Simulation summary

α-cristobalite SiO2(101), reconstructed and bearing NH2, with 4.9 HCl nm⁻² adsorbed, removal of one surface atom as SiCl4(g), cell area 1.63 nm² / RPBE//r2SCAN+rVV10 (remark: not checked against measurements; an upper bound; the surface is metastable, as it has a lower form) / removal energy (at the easiest site found, with any ligands taken from the surface): 5.00 eV
H-terminated diamond(100)-(2×1), one H per dimer atom, after adsorption of 4.0 HF per nm², removal of one surface atom as CH2(g), cell area 1.01 nm² / RPBE//r2SCAN+rVV10 (remark: not checked against measurements; a rebuilt layer, which a real surface needn't reach; an upper bound) / removal energy (at the easiest site found, with any ligands taken from the surface): 5.08 eV
dimer-reconstructed Ge(100)-(2×1) surface, each dimer atom capped by one H, after uptake of 3.1 HCl nm⁻², removal of one surface atom as GeHCl2(g), cell area 1.28 nm² / HSE06//r2SCAN+rVV10 (remark: not checked against measurements; a rebuilt layer, which a real surface needn't reach; an upper bound) / removal energy (at the easiest site found, with any ligands taken from the surface): 2.39 eV
GaAs (110) surface, bare before adsorption, with 4.4 × 10¹⁴ F atoms/cm² adsorbed, removal of one surface atom as GaF(g), cell area 1.35 nm² / HSE06//r2SCAN+rVV10 (remark: not checked against measurements; a rebuilt layer, which a real surface needn't reach; an upper bound) / removal energy (at the easiest site found, with any ligands taken from the surface): 2.94 eV
N/NiSi(010) (coverage 14.2 atoms nm⁻², clean starting surface, Pnma cell with b shortest), removal of one surface atom as Ni(g), cell area 1.13 nm² / rev-vdW-DF2//r2SCAN+rVV10 (remark: not checked against measurements; a rebuilt layer, which a real surface needn't reach; an upper bound; the starting surface has a lower form) / removal energy (at the easiest site found, with any ligands taken from the surface): 4.95 eV
F adsorbed on clean Nb(110), coverage 26.1 nm⁻², removal of one surface atom as NbF3(g), cell area 0.92 nm² / RPBE//r2SCAN+rVV10 (remark: not checked against measurements; a rebuilt layer, which a real surface needn't reach; an upper bound) / removal energy (at the easiest site found, with any ligands taken from the surface): 4.16 eV
bromine-modified β-Si3N4(10-10), obtained from the clean surface by replacing 4.5 N/nm² with 3 Br apiece, removal of one surface atom as SiBr4(g), cell area 1.32 nm² / rev-vdW-DF2//r2SCAN+rVV10 (remark: not checked against measurements; a rebuilt layer, which a real surface needn't reach; an upper bound) / removal energy (at the easiest site found, with any ligands taken from the surface): 3.75 eV
initially bare Si0.5Ge0.5(100), with buckled dimers (p(2×2)), after adsorbing 6.5 Cl per nm², removal of one surface atom as GeCl(g), 1.23 nm² cell / HSE06//r2SCAN+rVV10 (remark: not checked against measurements; an upper bound; one random arrangement of the alloy) / removal energy (at the easiest site found, with any ligands taken from the surface): 4.82 eV
SrTiO3(001) (tetragonal, TiO2-terminated), starting from the bare surface, with 2.5 O per square nanometre exchanged for 2 F apiece, removal of one surface atom as SrF2(g), cell area 1.21 nm² / RPBE//r2SCAN+rVV10 (remark: not checked against measurements; an upper bound) / removal energy (at the easiest site found, with any ligands taken from the surface): 2.90 eV
initially bare 4H-SiC(11-20) slab + 11.2 Cl nm⁻², removal of one surface atom as SiCl3(g), cell area 1.07 nm² / HSE06//r2SCAN+rVV10 (remark: not checked against measurements; a rebuilt layer, which a real surface needn't reach; an upper bound) / removal energy (at the easiest site found, with any ligands taken from the surface): 2.10 eV
monolayer MoS2, after adsorbing 8.6 H per nm², removal of one surface atom as H2S(g), 1.40 nm² cell / RPBE//r2SCAN+rVV10 (remark: not checked against measurements; a rebuilt layer, which a real surface needn't reach; an upper bound; its electronic state is in doubt) / removal energy (at the easiest site found, with any ligands taken from the surface): -1.57 eV
initially bare Ir(100), after adsorbing 6.8 N per nm², removal of one surface atom as Ir(g), 1.18 nm² cell / rev-vdW-DF2//r2SCAN+rVV10 (remark: not checked against measurements; an upper bound) / removal energy (at the easiest site found, with any ligands taken from the surface): 8.29 eV
W(110), with half a layer of O in threefold hollows (2×1), after adsorbing 3.5 F per nm², removal of one surface atom as WO2F2(g), 1.13 nm² cell / r2SCAN+rVV10 (remark: not checked against measurements; an upper bound) / removal energy (at the easiest site found, with any ligands taken from the surface): 8.07 eV
H-saturated Si(111) (one H bonded to each top Si atom) after 5.2 HF per nm² have been adsorbed, removal of one surface atom as SiF2(g), cell area 1.15 nm² / r2SCAN+rVV10 (remark: not checked against measurements; a rebuilt layer, which a real surface needn't reach; an upper bound) / removal energy (at the easiest site found, with any ligands taken from the surface): 2.14 eV
TiN (100) surface, bare before adsorption, with 8.4 × 10¹⁴ I atoms/cm² adsorbed, removal of one surface atom as TiI(g), cell area 0.71 nm² / RPBE//r2SCAN+rVV10 (remark: not checked against measurements; an upper bound) / removal energy (at the easiest site found, with any ligands taken from the surface): 5.50 eV
hydroxylated MgO(111), with 13.1 bridging OH per nm², after replacing 6.6 OH per nm² by Br, removal of one surface atom as MgBr2(g), 0.92 nm² cell / HSE06//r2SCAN+rVV10 (remark: not checked against measurements; a rebuilt layer, which a real surface needn't reach; an upper bound) / removal energy (at the easiest site found, with any ligands taken from the surface): 1.36 eV
initially bare monoclinic HfO2(-111), after adsorbing 5.3 HCl per nm², removal of one surface atom as HfCl4(g), 1.31 nm² cell / rev-vdW-DF2//r2SCAN+rVV10 (remark: not checked against measurements; a rebuilt layer, which a real surface needn't reach; an upper bound) / removal energy (at the easiest site found, with any ligands taken from the surface): 6.00 eV
HF/fluorinated Y2O3(111) (bixbyite, 0.5 HF per nm² adsorbed on a surface with 3.1 bridging F per nm²), removal of one surface atom as YF3(g), cell area 1.94 nm² / r2SCAN+rVV10 (remark: not checked against measurements; an upper bound) / removal energy (at the easiest site found, with any ligands taken from the surface): 8.60 eV
initially bare cubic TaN(100), after adsorbing 15.6 O per nm², removal of one surface atom as Ta(g), 0.77 nm² cell / RPBE//r2SCAN+rVV10 (remark: not checked against measurements; a rebuilt layer, which a real surface needn't reach; an upper bound; r2SCAN+rVV10's magnetism here may be an artefact; the slab may be too thin; the starting surface has a lower form) / removal energy (at the easiest site found, with any ligands taken from the surface): 12.41 eV
N adsorbed on clean Ag(111), coverage 6.9 nm⁻², removal of one surface atom as Ag(g), cell area 0.86 nm² / RPBE//r2SCAN+rVV10 (remark: not checked against measurements; a rebuilt layer, which a real surface needn't reach; an upper bound) / removal energy (at the easiest site found, with any ligands taken from the surface): 2.65 eV